Simulation summary

crystal; symmetry; system; theory; magnetic moment [μB/atom]
Tl2FeSe2; Ibam; lattice parameters set to K2FeSe2 values; HLE16; 0.80